According to PBE+D3(BJ), a sheet of CdBr2 has an ionization potential (IP) of 6.96 eV.

According to MS2, a two-dimensional (2D) nanosheet of HfVS4 (biaxial in-plane strain ε = +4%) has an ionization potential (IP) of 6.37 eV.

At the HSE06 level, a sheet of MnBr2 (on the lattice of MnCl2) shows an ionization potential (IP) of 6.98 eV.

At the PBEsol level, a two-dimensional (2D) nanosheet of BiTeCl (-1.6% uniaxial strain along the shortest lattice vector) (remark: doubtful) shows an ionization potential (IP) of 5.76 eV.

At the HSE06@PBE level, a sheet of WSe2 shows an ionization potential (IP) of 5.24 eV.

According to PBEsol, a two-dimensional (2D) nanosheet of Sb2SeTe2 (+1% uniaxial strain along the shortest lattice vector) (remark: doubtful) has an ionization potential (IP) of 5.48 eV.

According to WC, a two-dimensional (2D) nanosheet of ordered AlSe0.5S0.5 (in the Ga2SeS lattice) (remark: doubtful) has an ionization potential (IP) of 6.02 eV.

According to PBE, a two-dimensional (2D) nanosheet of HfSn2S5Se (biaxial in-plane strain ε = +2.4%) has an ionization potential (IP) of 6.28 eV.

At the HSE06@PBE level, a sheet of GeBrI (+1% biaxial strain in its plane) (remark: doubtful) shows an ionization potential (IP) of 6.80 eV.

At the MS2 level, a two-dimensional (2D) nanosheet of Bi3SbTe6 (biaxial in-plane strain ε = +3.2%) shows an ionization potential (IP) of 5.47 eV.

According to PBEsol, a two-dimensional (2D) nanosheet of SnO (biaxial in-plane strain ε = -1%) has an ionization potential (IP) of 5.59 eV.

According to r²SCAN, a two-dimensional (2D) nanosheet of Ge2PBr (biaxial in-plane strain ε = -2.4%) has an ionization potential (IP) of 5.54 eV.

At the r²SCAN level, a two-dimensional (2D) nanosheet of ordered W0.5Mo0.5Se2 (biaxial in-plane strain ε = +1%) shows an ionization potential (IP) of 5.50 eV.

According to PBEsol, a two-dimensional (2D) nanosheet of ZrTiSeS3O2 (remark: doubtful) has an ionization potential (IP) of 5.20 eV.

At the HSE06@PBE level, a sheet of Bi4S3Te3 shows an ionization potential (IP) of 5.66 eV.

According to HSE06, a two-dimensional (2D) nanosheet of CdMnCl4 has an ionization potential (IP) of 7.84 eV.

At the PBEsol level, a two-dimensional (2D) nanosheet of ZrSSe (remark: doubtful) shows an ionization potential (IP) of 5.74 eV.

According to r²SCAN, a two-dimensional (2D) nanosheet of GeTe (biaxial in-plane strain ε = +0.5%) has an ionization potential (IP) of 4.40 eV.

According to BLYP, a two-dimensional (2D) nanosheet of BiSc5Se2Te7 (remark: doubtful) has an ionization potential (IP) of 5.39 eV.

According to rev-vdW-DF2, a two-dimensional (2D) nanosheet of PtPdS4 (biaxial in-plane strain ε = -1.5%) has an ionization potential (IP) of 6.14 eV.

At the r²SCAN level, a two-dimensional (2D) nanosheet of ordered Sb2S1.5Te1.5 shows an ionization potential (IP) of 4.98 eV.

According to LDA, a two-dimensional (2D) nanosheet of TlGaSSe (remark: doubtful) has an ionization potential (IP) of 5.65 eV.

According to HSE06@PBE, a two-dimensional (2D) nanosheet of GaSe (biaxial in-plane strain ε = +1.2%) has an ionization potential (IP) of 6.23 eV.

According to HSEsol, a two-dimensional (2D) nanosheet of BiScSeTe2 (remark: doubtful: the k-points may have missed a band edge, or a crossing of bands) has an ionization potential (IP) of 5.75 eV.

According to PBE, a two-dimensional (2D) nanosheet of InSbSeTe2 (biaxial in-plane strain ε = +1.5%) (remark: doubtful) has an ionization potential (IP) of 5.61 eV.

According to LDA, a two-dimensional (2D) nanosheet of Sn3S2Se4 (remark: doubtful) has an ionization potential (IP) of 6.30 eV.

At the PBE level, a two-dimensional (2D) nanosheet of BiAsSeTe2 shows an ionization potential (IP) of 5.02 eV.

At the HSEsol level, a two-dimensional (2D) nanosheet of Bi2S3 shows an ionization potential (IP) of 6.98 eV.

At the PBE level, a two-dimensional (2D) nanosheet of Ge2NI shows an ionization potential (IP) of 5.14 eV.

At the revTPSS level, a two-dimensional (2D) nanosheet of ordered HfS1.5Se0.5 shows an ionization potential (IP) of 6.14 eV.

At the PBE level, a two-dimensional (2D) nanosheet of InCr3O4Cl4 (biaxial in-plane strain ε = +1.5%) (remark: doubtful) shows an ionization potential (IP) of 5.92 eV.

At the PBE level, a two-dimensional (2D) nanosheet of ordered Sn0.5Ge0.5Se0.5Te0.5 (remark: doubtful) shows an ionization potential (IP) of 4.22 eV.